Computed values

Compound & Symmetry & Case & Functional & Remark & Formation energy [eV per atom] & observed \\
\hline
Sc6InGaAl4N12 & P-1 & - & DFT-PBE & doubtful: it includes the strain energy of another functional's geometry & -1.24 & - \\
ScSbSeTe$_{2}$ & R3m & - & PET-OMat-S (machine-learned potential) & doubtful: it includes the strain energy of another functional's geometry & -0.74 & - \\
Mg3CdO4 & P-43m & - & DFT-PBEsol & - & -2.21 & - \\
rhombohedral GeSe & - & - & PET-OMAD-S (machine-learned potential) & doubtful: it includes the strain energy of another functional's geometry & -0.25 & GeSe (Pnma): formation enthalpy = -50.3 kJ/mol (298.15 K) \\
NiCoIrSi$_{6}$ & Imm2 & - & DFT-PBE & - & -0.45 & - \\
GeSSe & P3m1 & - & RPBE+D3 & - & -0.19 & - \\
Ge$_{2}$BiSbTe$_{4}$Se & Cm & - & DFT-PBEsol & - & -0.11 & - \\
Ta$_{3}$Ga$_{2}$ & P4/mbm & - & PET-OMAD-S (machine-learned potential) & - & -0.33 & - \\
HgZnTe2 & P3m1 & - & SevenNet-l3i5 (machine-learned potential) & - & -0.30 & - \\
half-Heusler MgPtSb & - & - & DFT-PBEsol & doubtful: it includes the strain energy of another functional's geometry & -0.63 & - \\
CdZrO3 & R3c & - & DFT (LDA) & - & -2.94 & - \\
Ga$_{4}$AlSb$_{5}$ & R3m & - & DFT-PBEsol & - & -0.12 & - \\
Sr3ZrTiRuO9 & P3m1 & - & MACE-MPA-0 (machine-learned potential) & - & -2.86 & - \\
Ga2PSb & I-42d & - & DFT-PBEsol & - & -0.24 & - \\
TaNb & Pm-3m & - & SevenNet-l3i5 (machine-learned potential) & - & -0.01 & - \\
La2TaSbO8 & Cm & - & DFT-PBE & doubtful: it includes the strain energy of another functional's geometry & -2.80 & - \\
Cd$_{4}$S$_{3}$Te & R$\bar{3}$m & - & DFT-r2SCAN & - & -0.62 & - \\
Hf$_{3}$SnC$_{4}$ & P$\bar{4}$3m & - & PET-OMat-S (machine-learned potential) & - & -0.03 & - \\
SnPb$_{3}$Se$_{4}$ & Pm$\bar{3}$m & - & MACE-MPA-0 (machine-learned potential) & - & -0.54 & - \\
PtNiZn$_{2}$ & Pmmm & - & optB88-vdW & doubtful: it includes the strain energy of another functional's geometry & -0.38 & - \\
NiCuIn & P3m1 & - & DFT-PBE & doubtful: it includes the strain energy of another functional's geometry & 0.09 & - \\
Ca$_{3}$Hg$_{2}$ & P4/mbm & - & PET-OMAD-S (machine-learned potential) & - & -0.52 & formation enthalpy = -239 kJ/mol (298 K, Knudsen effusion mass spectrometry) \\
rock-salt ScN & Fm-3m & - & PET-OMat-S (machine-learned potential) & - & -1.97 & formation enthalpy = -75 kcal/mol (298 K) \\
Na3S2O & P3 & - & DFT-PBEsol & - & -0.98 & - \\
B$_{6}$P$_{5}$N & P31m & - & DFT-PBEsol & - & -0.42 & - \\
TaCrAlC & P-3m1 & - & DFT (LDA) & doubtful: it includes the strain energy of another functional's geometry & -0.35 & - \\
Ba6Sr6Pb4S3O & Fmm2 & - & DFT-PBE & - & -1.10 & - \\
LiCaP & P-62m & - & DFT-r2SCAN & doubtful: it includes the strain energy of another functional's geometry & -1.19 & - \\
TaMoS4 & C2/m & sheet, 1 layer & PET-MAD-S 1.6 (machine-learned potential) & doubtful: it includes the strain energy of another functional's geometry & -1.11 & - \\
Cd3ZnS4 & Amm2 & - & SevenNet-l3i5 (machine-learned potential) & - & -0.67 & - \\
Zn$_{4}$Se$_{3}$S & Pm$\bar{3}$m & - & r2SCAN+rVV10 & - & -0.58 & - \\
KLiTaNbO6 & R3 & - & DFT-PBEsol & - & -2.66 & - \\